DFT results

According to rev-vdW-DF2, the reaction Mo(CH3C(CH2)(CH3)N)((CH3)3CN)Cl2* → Mo((CH3)3CN)Cl2* + CH3C(CH2)(CH3)N* on Mo(110) (remark: this method missed its lab check; the barrier may be far too high, as the path may not begin at the reactant's lowest pose; further bonds break past the saddle) has a forward activation barrier from the adsorbed reactant of 0.68 eV.

At the transition-state theory on optB88-vdW//r2SCAN+rVV10 level, the reaction [C4H9O3P]H* + HfCp(NMe2)3 → [C4H9O3P]Hf(C5H5)(NMe2)2* + HNMe2 (HfCp(NMe2)3 = (cyclopentadienyl)tris(dimethylamido)hafnium) at a full inhibitor layer of butylphosphonic acid (bound by BuPO3H2 + OH* → PC4H10O3* + H2O; 3.3 per nm²), less one molecule per cell, on OH-terminated amorphous HfO₂ (6.7 OH nm⁻²) (1.19 nm² cell, gas at 10 Pa) (remark: not checked against measurements; from a constrained structure, not a true saddle; one patch of a glass that a learned potential made; with estimated vibrations) shows a log10 of the net rate per site in s⁻¹ at 150 °C, ignoring competing reactions of 3.2, a log10 of the net rate per site in s⁻¹ at 250 °C, ignoring competing reactions of 2.5 and a log10 of the net rate per site in s⁻¹ at 350 °C, ignoring competing reactions of 1.0.

According to r2SCAN, oxygen displaced off-center from the silicon lattice site in palladium monosilicide (space group Pnma, no. 62) (remark: not checked against measurements) has a defect formation energy relative to the lowest-energy O site at the Pd-rich limit where a native defect becomes spontaneous of 0.00 eV, a defect formation energy relative to the lowest-energy O site at the Si-rich limit where a native defect becomes spontaneous of 2.68 eV and a defect formation energy relative to the lowest-energy O site, with chemical potentials halfway between their extremes of 1.16 eV.

At the r2SCAN with HSE06 band edges + a polaron self-interaction correction level, a Mg_Al center in alpha-aluminium fluoride (remark: this method missed its lab check on levels) shows a ZPL of the conduction-band-to-defect transition (initial charge state 0) of 7.35 eV, a relaxation energy for electron capture in charge state 0 of 2.20 eV, an average phonon energy for electron capture in charge state 0 of 56 meV, a lower-bound Huang-Rhys factor for capture of an electron by the defect with charge 0 of 39.1, a classical barrier height E_b for radiationless electron capture at defect charge 0 of 3.00 eV and an emission linewidth at 300 K for electron capture by the 0 charge state of 0.93 eV.

At the optB88-vdW//rev-vdW-DF2 level, splitting of chemisorbed SiI₃N(CH₃)₂ into adsorbed SiI₂N(CH₃)₂ and an iodine adatom on Si-terminated Mo₃Si(110) (remark: the same calculation in rev-vdW-DF2 missed its lab check; an adsorbate has partly split; DFT didn't follow the whole path) shows a forward activation barrier from the adsorbed reactant of 0.38 eV.

According to HSE06-D3(BJ)//r2SCAN+rVV10, the reaction NH3(g) → NH2* + H* (dissociative adsorption; NH2 goes to the Ga atom and H to the N atom) at two bonded surface atoms (bare Ga and bare N) on adsorbate-free GaN(101̄0) with one In incorporated in the top layer at the closest like site not bonded to the reaction center (1.32 nm² cell) (remark: r2SCAN+rVV10 missed its lab check on barriers; the adsorbed state is at another site) has a ΔE‡ (from the adsorbed state) of 0.91 eV.

At the harmonic transition-state theory on RPBE//rev-vdW-DF2 level, the reaction IrCp(CO)* → Ir(CO)* + (Cp)* on Si-terminated IrSi(011) (axes b < a < c) shows a log₁₀ of the forward rate constant k_f (s⁻¹) at 200 °C of 11.3, a log₁₀ of the forward rate constant k_f (s⁻¹) at 300 °C of 11.6, a log₁₀ of the forward rate constant k_f (s⁻¹) at 400 °C of 11.8 and a log10 of the reverse rate constant in s⁻¹ at 300 °C, per site at unit coverages of 6.8.

According to ωB97M-V/SMD//B3LYP-D4 with no outer waters, the aqueous conversion of [Sn(NH2OH)(OH)4(H2O)] (distorted octahedral, singlet, ligand bound by 1 amine N, protonated at O on N) to [Sn(NH2OH)(OH)4] (trigonal bipyramidal, singlet, ligand bound by 1 amine N, protonated at O on N) (balanced by liquid water; ligand, in any protonation state: hydroxylamine) (remark: not checked against measurements) has a standard ΔG at 25 °C of 9.0 kJ/mol.

At the HSE06 level, interstitial O in non-crystalline Ga₂O₃ (at a site where it rests at charge 0 as a peroxide ion, with O bonded to Ga at 1.88 Å, Ga at 2.08 Å, and O bonded to Ga at 1.88 Å, Ga at 2.01 Å) (remark: a learned potential made the glass; not checked against measurements, and a related check on crystals missed; a single hole may be bound too weakly; one site in one model; a lower form of another sort isn't counted) shows a defect correlation energy U_eff of -0.88 eV.

According to RPBE ΔSCF on r2SCAN+rVV10 geometries, a Ge atom (in ClGe; bonded to Cl, and to 3 Ru of the surface) of reacted GeCl4 (split into ClGe (on Ru) and 3 × Cl (on Ru)) on bare (0001)-oriented ruthenium surface (coverage 0.99 per nm²) (remark: not checked against measurements; a 3p hole stands in for the 3d one; other products may be lower) has a shift in Ge 3d5/2 core ionisation energy (binding energy plus adsorbate-free surface work function) relative to germanium attached to 4 Cl in GeCl₄ gas of -5.33 eV.

According to ωB97M-V//r2SCAN+rVV10, ClF₃ adsorption on Si(100)-2×1 with a single H on each atom of every dimer (coverage 0.85 per nm², reacted: split into Cl (on Si) and 3 × F (on Si), 3 Cl-F bonds opened) (remark: not checked against measurements; other products may be lower) has an adsorption energy with surface reaction, referenced to the gas-phase molecule (exothermic negative) of -11.72 eV.

According to r2SCAN, an O atom (bonded to 3 In; 3.25 Å from the defect) at an O vacancy (charge 0; the missing O was bonded to 2 In, 1 Ga and 1 Zn; nearest metals Zn at 1.5 Å, In at 1.9 Å, Ga at 2.5 Å, In at 2.6 Å and Zn at 3.1 Å) in amorphous In-Ga-Zn oxide (In:Ga:Zn = 2:1:2) (remark: such values missed their lab check; a learned potential made the glass) has an electric quadrupole coupling constant C_Q of the O-17 nucleus of 5.07 MHz and an asymmetry parameter η of the electric field gradient tensor of 0.18.

At the rev-vdW-DF2 level, RhCl(CO)₂ on Rh(111) with 23.8 preadsorbed B atoms per nm² (1.01 nm² cell) (remark: the surface itself rearranges; an adsorbed state may be short-lived; it may split as it lands; the layer has a lower arrangement that the search missed) shows a Rh–Cl bond length in the adsorbate of 2.78 angstrom.

According to r2SCAN+rVV10, an N atom (in C10H24N3W; bonded to 2 C and W) of the adsorbed product of the step N-H* + W(NtBu)2(NMe2)2 → N-W(NtBu)2(NMe2)* + HNMe2 on β-Si₃N₄(0001) surface with 6.0 NH₂ and 6.0 NH groups per nm² (coverage 0.67 per nm²) (remark: the product may have lower forms) has a r(N-C) of 1.45 angstrom, a r(N-W) of 1.96 angstrom and a Δz above the uppermost heavy atom of the adsorbate-free surface of 2.5 angstrom.

According to transition-state theory on rev-vdW-DF2//r2SCAN+rVV10, the reaction O-H* + MoO2Cl2 → O-MoO2Cl* + HCl at a full inhibitor layer of acetylacetone (enol) (bound by Hacac + OH* → C5H7O2* + H2O; 3.0 per nm²), less one molecule per cell, on hydroxylated monoclinic ZrO2(-111), with 4.5 bridging OH per nm² (1.33 nm² cell, gas at 10 Pa) (remark: not checked against measurements; from a constrained structure, not a true saddle; the reference layer relaxed to a lower form; with estimated vibrations) has a log10 of the net rate per site in s⁻¹ at 250 °C, ignoring competing reactions of 4.2, a log10 of the net rate per site in s⁻¹ at 400 °C, ignoring competing reactions of 4.2 and a log10 of the net rate per site in s⁻¹ at 550 °C, ignoring competing reactions of 4.1.

According to r2SCAN on r2SCAN+rVV10 geometries, a surface O atom (bonded to 2 Al, and to Al of the adsorbate; level with the adsorbate-free surface's top heavy atom) beside the adsorbed product of the step O-AlCl2* + H2O → O-AlCl(OH)* + HCl (earlier: AlCl3 monomer binds at O-H and loses Cl as HCl) on hydroxyl-terminated α-Al₂O₃(0001) at a bridging OH coverage of 15.3 nm⁻² (coverage 0.73 per nm²) (remark: the product may have lower forms) has a ground-state q_Bader(O) of -1.65 e and a Q_Bader of O (final state, incl. core-hole charge) of -0.93 e.

According to rev-vdW-DF2, dirhodium phosphide (space group Fm3̄m, no. 225) (remark: not checked against measurements) has an E_f (from solid Rh and black phosphorus) of -0.72 eV/atom.

According to ωB97M-V/SMD//B3LYP-D4, the intermediate in the aqueous cleavage of the Ti-N bond of Ti(OH)3-NH2 (a cluster model of the oxidised surface of a nitride of Ti) by HO2⁻ (keeping its O-O bond) (3 further explicit waters, etchant at 1 mol/L, a path on which the metal first binds the new group; at this point: with the bond whole and a new group other than water on the metal) has a Ti(central)–N(leaving) Wiberg index of 0.34, a partial charge on the central Ti from IAO population analysis of 1.38 e and a q_IAO(leaving N) of -0.79 e.

According to HSE06 + a hydrogenic model with r2SCAN's band mass, As on Si's site in β-MoSi2 (space group P6222) (remark: an unsure finite-size correction; this method missed its lab check) has a transition level ε(+/0) measured from the VBM of 0.54 eV and a transition level ε(+/0) measured down from the CBM of 0.00 eV.

According to HSE06, V_O in a-In₂O₃ (180-atom sample no. 3) (remark: a learned potential made the glass; not checked against measurements) has a long-range migration enthalpy E_m from the ground-state site, q = +2 of 1.15 eV.

At the r2SCAN-D4//ωB97X-D3(BJ) level, the electron-induced heterolytic cleavage HNO₃ → HONO⁺ + O⁻ in the gas phase (parent molecule: nitric acid) (remark: not checked against measurements) shows a minimum energy thermochemically required for the reaction at 0 K of 12.58 eV.

At the r2SCAN+rVV10 level, rutile TiO2 with 1 Sc for Ti and 1 interstitial Li in 8 formula units (lowest arrangement found, stress-free, space group P1) (remark: not checked against measurements) shows an average length of the bonds to titanium of 1.945 angstrom, a minimum first-shell bond length R_min of Ti of 1.812 angstrom, a CN_eff(Ti) of 5.6, a max. Ti displacement from ideal site of 0.28 angstrom, an average length of the bonds to scandium of 2.088 angstrom and a minimum first-shell bond length R_min of Sc of 2.060 angstrom.

According to r2SCAN+rVV10, the band of the antisymmetric Si-O stretch of O bonded to two Si (one mode per cell) at the reacting site after the step O-H* + SiMe3Cl → O-SiMe2Cl* + CH4 on α-cristobalite SiO₂(101) surface with 4.9 single silanol groups per nm² (1.6 nm² cell) (remark: the product may have lower forms) has an average length of the stretching bonds of 1.621 angstrom and a Cartesian interatomic force constant along the bond of 26.1 eV/Å².

According to HSE06 on r2SCAN geometries, an O atom (bonded to 2 In and 1 Zn at 1.91 to 2.16 Å) in non-crystalline InGaZnO₄ formed by cooling at 270 kelvin per picosecond (defect-free, quenched sample 5) (remark: such values missed their lab check; a learned potential made the glass) has an electric quadrupole coupling constant C_Q of the O-17 nucleus of 2.38 MHz.